{"compound": "SrFe2OS2", "space_group": "#59", "method": "PBEsol", "energy of formation [eV per atom]": -1.2}
{"compound": "Mn2CrAs2O9", "space_group": "#45", "method": "PBE+U", "energy of formation [eV per atom]": -1.8}
{"compound": "Zn4As2Se", "space_group": "#187", "method": "r2SCAN", "energy of formation [eV per atom]": -0.3}
{"compound": "cubic perovskite LiNbO3", "experiment": "LiNbO3 (R3c): formation enthalpy = -1338 kJ/mol", "method": "r2SCAN", "remark": "doubtful: it includes the strain energy of another functional's geometry", "energy of formation [eV per atom]": -2.5}
{"compound": "ZnGeN2", "space_group": "#166", "method": "revPBE+D3(BJ)", "remark": "doubtful: it includes the strain energy of another functional's geometry", "energy of formation [eV per atom]": 0.1}
{"compound": "Pb2Ti2P3F3", "space_group": "Pmmm", "method": "SevenNet-0 (machine-learned potential)", "energy of formation [eV per atom]": -1.4}
{"compound": "Si2VMo2N5", "space_group": "#160", "method": "PET-OMat-S (machine-learned potential)", "energy of formation [eV per atom]": -0.4}
{"compound": "Al2NP", "space_group": "#38", "method": "rVV10", "energy of formation [eV per atom]": -0.4}
{"compound": "ordered CsGeCl2.5Br0.5", "space_group": "#65", "method": "LDA", "remark": "doubtful: it includes the strain energy of another functional's geometry", "energy of formation [eV per atom]": -1.7}
{"compound": "Cd2ZnS2Se", "space_group": "P3m1", "method": "PET-OMAD-S (machine-learned potential)", "energy of formation [eV per atom]": -0.6}
{"compound": "AsGaAl2N4", "space_group": "#6", "method": "PBE", "remark": "doubtful: it includes the strain energy of another functional's geometry", "energy of formation [eV per atom]": -0.5}
{"compound": "NiClBr", "space_group": "R3m", "method": "rev-vdW-DF2", "energy of formation [eV per atom]": -0.7}
{"compound": "Sn3SSe2", "space_group": "#164", "method": "PBE", "energy of formation [eV per atom]": -0.4}
{"compound": "ZrWN2", "space_group": "#187", "method": "LDA", "remark": "doubtful: it includes the strain energy of another functional's geometry", "energy of formation [eV per atom]": -1.5}
{"compound": "InB3P4", "space_group": "P-43m", "method": "PBEsol", "energy of formation [eV per atom]": 0.0}
{"compound": "ordered RuGe0.75Si0.25", "space_group": "#146", "method": "LAK", "remark": "doubtful: it includes the strain energy of another functional's geometry", "energy of formation [eV per atom]": -0.4}